formula, system, functional, remark, result
β-Si₃N₄, "scandium substituting for silicon, μ_tot(q = 0) = 1 μB, μ_tot(q = -1) = 0 μB", r2SCAN, such values missed their lab check, "effective phonon frequency ħΩ for charge state 0 in the 0/-1 configuration coordinate diagram 42 meV; Franck–Condon relaxation energy in charge state -1 after a vertical transition from charge state 0 0.53 eV; Huang–Rhys factor S for relaxation in charge state -1 from the geometry of charge state 0 6.4; effective phonon frequency ħΩ for charge state -1 in the 0/-1 configuration coordinate diagram 67 meV; spectral width of the emission at T = 0 K (e⁻ capture, initial q = 0) 0.58 eV"
vapor-phase H₂O addition to WO₂Cl₂ producing WO(OH)₂Cl₂, -, ωB97X-D3(BJ), -, activation entropy ΔS‡ at 298 K and 1 bar for the singlet pathway from isolated reactants -151.7 J/(mol K); ZPE correction to the singlet barrier height measured from the isolated reactants -0.6 kJ mol⁻¹